DFT results

Calculations on the reaction O-ZrCl3* + H → O-ZrCl2* + HCl (ligand's removal by a hydrogen atom; following O-H* + ZrCl4 → O-ZrCl3* + HCl; the grafted Zr is bonded to one O and one OH of the surface) on hydroxylated α-cristobalite SiO2(101) (single silanols, 4.9 OH/nm²) (in-plane supercell area of 1.63 nm²) with RPBE//r²SCAN+rVV10 (remark: not checked against measurements; no other adsorption site was searched) yield an adsorption energy before reaction (negative if bound) of 0.04 eV.
With ωB97M-V//r²SCAN+rVV10 with a CCSD(T) cluster correction, we obtain for the etch step (*Si)2SiCl2 + HCl(g) → (*Si)SiCl3 + *SiH (HCl breaking the Si-Si back bond; once the site has reacted with 1 HCl) on (111) surface of silicon with one H atop every top-layer Si atom (surface area of 1.15 nm² per cell) (remark: not checked against measurements) an adsorption energy before reaction (negative if bound) of -0.19 eV and a reaction energy (from the separated reactants to the product) of -0.43 eV.